Computed values

a-Si3N4 with 4.3 NH2/nm² and 4.3 NH/nm², surface Si atom (bonded to 3 N, and to O of the adsorbate; 1.9 Å below the adsorbate-free surface's top heavy atom) beside adsorbed atomic O, 0.86 nm⁻² coverage | r²SCAN+rVV10 (remark: one small patch, and a learned potential made the glass; the surface is metastable, as it has a lower form; a bond of the surface opens) | minimum Si–N bond length 1.72 Å | maximum Si–N bond length 1.76 Å | bond length between surface Si and adsorbate O 1.67 Å